Task: estimate the r2SCAN result for Ba3ZrF10 [Cmcm] (temperature: 50).
Answer: max. principal κL (50 K, BTE, r2SCAN) 4.46 W/(m K), direction-averaged phonon thermal conductivity of the isotopically pure crystal at 50 K from the Boltzmann transport equation with r2SCAN 3.98 W/(m K), Γ_4ph/Γ_total of heat-carrying phonons at 50 K (r2SCAN, BTE) 9.9 %, phonon mean free path at 50% cumulative lattice thermal conductivity at 50 K (BTE, r2SCAN) 140.6 nm, lattice contribution to the thermal conductivity along a at 50 K (Boltzmann transport, r2SCAN functional) 4.46 W/(m K) and κ_lat,b (50 K, BTE, r2SCAN) 3.16 W/(m K)

Task: estimate the r2SCAN result for As₂K₂Si [Ibam, orthorhombic] (temperature: 50).
Answer: max. principal κL (50 K, BTE, r2SCAN) 19.18 W/(m K), direction-averaged phonon thermal conductivity of the isotopically pure crystal at 50 K from the Boltzmann transport equation with r2SCAN 12.18 W/(m K), Γ_4ph/Γ_total of heat-carrying phonons at 50 K (r2SCAN, BTE) 1.5 %, phonon mean free path at 50% cumulative lattice thermal conductivity at 50 K (BTE, r2SCAN) 302.4 nm, lattice contribution to the thermal conductivity along a at 50 K (Boltzmann transport, r2SCAN functional) 10.00 W/(m K) and κ_lat,b (50 K, BTE, r2SCAN) 6.99 W/(m K)